DFT results

According to r2SCAN, NiCoO2 (No. 166) has a crystallographic density Dx of 6.73 g/cm^3, an E_hull (compound itself excluded from the hull) of 63 meV/atom and a cohesive energy of 4.89 eV/atom.
At the r2SCAN level, the (201) surface of PtGeSe (P213) shows a surface energy σ of 1.21 J m⁻².
At the B3LYP level, Mg2PtO4 (No. 74) shows an atomic volume of 11.3 Å^3/atom.
At the HSE06+D3 level, Cu3AsS4 (No. 215) shows a formation energy of 0.01 eV/atom. Measurements on Cu3AsS4 (enargite, Pmn21) find a formation enthalpy of -179 kJ/mol (298.15 K).
According to an optimally tuned hybrid with spin-orbit coupling, α-strontium hafnium selenide has a calculated electronic band gap of 1.82 eV.
According to r2SCAN, Ti3Au2N2 (No. 166) has a bulk modulus of 192 GPa.
At the PBEsol level, Zr2Ru3Si (P63/mmc) shows a formation energy of -0.63 eV/atom.
According to r²SCAN+rVV10, a (01-12) slab of TiBe3 (No. 166) has a workfunction of 4.31 eV.
At the r²SCAN+rVV10 level, LuNb4Se8 (P63/mmc) (remark: the magnetic order is undecided) shows a maximum local moment m_max of 0.08 Bohr magnetons, a magnetisation μ0M of 0.02 T and an absolute spin polarisation at the Fermi level of 20 %.
According to a learned potential, on slabs that it relaxed and DFT didn't, Sr2Ru2O7 (No. 36) has a weighted surface energy ⟨γ⟩ from the Wulff construction (slabs optimised with an ML potential, not with DFT) of 0.72 J m⁻², a fractional contribution of the dominant facet family to the Wulff surface area, using MLFF-relaxed rather than DFT-relaxed slabs of 52 %, a flatness of the Wulff construction from slabs optimized with a machine-learned interatomic potential and not with DFT of 2.2, a Wulff shape elongation (MLIP-relaxed slabs, no DFT relaxation) of 1.05 and a Wulff particle sphericity Ψ (surface slabs relaxed by a machine-learning force field, not DFT) of 0.81.
At the r2SCAN level, Ca3PbSn4O12 (No. 6) shows a formation energy of -2.26 eV/atom.
According to r²SCAN+U+rVV10, CaMg7Ni2O10 (C2/m) has a formation energy of -2.68 eV/atom.